* intermetallic La3Pd4Zn4 (C2/m, No. 12), platinum-on-palladium substitution (Pt_{Pd}) (next to 3 La and 6 Zn), 1/12 substitution: BLYP DOS near EF (about ±0.4 eV) 0.551 states/eV per atom
* intermetallic Ca5Cu2Cd (Fmmm, No. 69), lithium-on-cadmium substitution (Li_{Cd}), 1/4 substitution: GGA-PBEsol DOS near EF (about ±0.4 eV) 0.717 states/eV per atom
* ScSbTe (100) surface (I4/mmm, No. 139), 8.3-Å-thick slab: SCAN+rVV10 (remark: doubtful: it includes the strain energy of another functional's geometry) surface energy per unit area 0.75 J m⁻²
* Ir2In5, (001) film, about 11 Å thick: optPBE-vdW DOS near EF (about ±0.2 eV) 0.405 states/eV per atom